We ran r²SCAN+rVV10 on a surface Ga atom (bonded to 3 As, and to N of the adsorbate; 0.4 Å below the adsorbate-free surface's top heavy atom) beside the adsorbed product of the step N2H4 → NHNH2* + H* (N2H4 dissociates at a bond to H) on bare GaAs(110) (coverage 0.74 per nm²) (remark: the product may have lower forms) and found that its d_min(Ga–As) is 2.41 Å, its length of the longest gallium–arsenic bond is 2.49 Å and its Ga–N bond length to the adsorbate is 2.20 Å.